{"compound": "rock-salt TiO", "method": "r²SCAN, from the Fermi surface", "⟨ħω_p⟩ [eV]": 5.64}
{"compound": "Th-Pt compound Th3Pt4", "space_group": "R-3", "method": "r²SCAN, from the Fermi surface", "⟨ħω_p⟩ [eV]": 2.76}